r²SCAN gives the (12-38) surface of Mn2Fe5Al (R-3m) a surface formation energy of 2.10 J/m².